DFT results

| Formula | Case | Method | Remark | Quadrupole coupling C_Q of ¹¹⁵In [MHz] | Field-gradient asymmetry η |
|---|---|---|---|---|---|
| a-InGaZnO₄ (cooling rate 270 K/ps) | In atom (bonded to 5 O at 2.05 to 2.39 Å), defect-free, melt-quenched sample 5 | r²SCAN | such values missed their lab check, which had only other elements; a learned potential made the glass | 350 | 0.45 |